DFT results

| Compound | Symmetry | Case | Method | Remark | Result |
|---|---|---|---|---|---|
| MgCd2ZnO4 | Cm | - | MACE-MPA-0+D3(BJ) (machine-learned potential) | without LO-TO splitting | highest zone-center phonon frequency 547 cm⁻¹ |
| Si5C | P3m1, No. 156 | - | GFN1-xTB (tight binding) | - | volume 18.3 Å³ per atom |
| CoF2 | P42/mnm | -1.2% biaxial strain in the (001) plane | r²SCAN+rVV10 | - | calculated smallest direct gap 1.745 eV |
| ordered Zr0.5Hf0.5Si2 | P2/c, No. 13 | - | r²SCAN | - | volume 16.3 Å³ per atom |